Crystal, Space group, Case, Method, Remark, Formation energy E_f [eV]
Ti6CO2, "Pnnm, #58", "C_i^0, 36-atom supercell, elemental reference states", optB88-vdW, doubtful: it includes the strain energy of another functional's geometry, -1.57
LaRhSn3, "I4mm, #107", "V_La^0, 25-atom supercell, elemental reference states", DFT (PBEsol), -, 3.41
ZnVAlO4, "Imma, #74", "neutral antisite vanadium on the aluminum sublattice, 28-atom supercell, elemental reference states", r2SCAN meta-GGA, -, 1.49
Fe6Al2B, P-62m, "neutral Al-on-Fe antisite (13-fold site), 27-atom cell, from the pure elements", DFT (PBEsol), -, 0.07
InGa7Se4S4, "Pm, #6", "Ga_i^0, 32-atom supercell, elemental reference states", rVV10, -, 1.52
rock-salt AgBr, "Fm-3m, #225", "V_Ag^0, Br-rich case, periodic cell with 32 atoms", optB88-vdW, doubtful: it includes the strain energy of another functional's geometry, -0.67
Pb2AsI, R3m, "neutral Pb vacancy (6-fold site), 28-atom cell, from the pure elements", MACE-MPA-0 (machine-learned potential), -, 0.94
Cs2HgF6, "Fm-3m, #225", "Cs_i^0, 36-atom supercell, elemental reference states", MS-B86bl, doubtful: it includes the strain energy of another functional's geometry, -3.26
CaMgGe, "P31m, #157", "V_Ge^0 (next to 3 Ca and 6 Mg), 27-atom supercell, elemental reference states", HSE06 hybrid DFT, doubtful: it includes the strain energy of another functional's geometry, 2.90
CuCd2GaS4, Cm, "neutral Cu-on-Ga antisite, 32-atom cell, from the pure elements", r2SCAN meta-GGA, -, 1.58
Pb2Sn3HgTe6, "P-1, #2", "Sn_Te^0 (next to 2 Hg, 1 Pb and 3 Sn), 36-atom supercell, elemental reference states", r2SCAN+rVV10, doubtful: it includes the strain energy of another functional's geometry, 0.84
RuRhTe4, "P21/c, #14", "V_Te^0 (next to 2 Rh, 1 Ru and 1 Te), 24-atom supercell, elemental reference states", r2SCAN+SOC, doubtful: it includes the strain energy of another functional's geometry, 1.96
La2Pd3InSi4, "P-4m2, #115", "In_Si^0 (site 2 of 3), 30-atom supercell, elemental reference states", rMS-RPBEl, doubtful: it includes the strain energy of another functional's geometry, 0.77
Cd3HgTe4, "Pmm2, #25", "Cd_Hg^0, 32-atom supercell, elemental reference states", DFT (PBEsol), -, -0.49
WAlN2, "P3m1, #156", "V_Al^0 (site 1 of 2), 32-atom supercell, elemental reference states", MS-PBEl, doubtful: it includes the strain energy of another functional's geometry, 5.17
Sr2AgCu3As4, "P-4m2, #115", "V_As^0 (site 2 of 3), 30-atom supercell, elemental reference states", HSE06 hybrid DFT, doubtful: it includes the strain energy of another functional's geometry, 0.43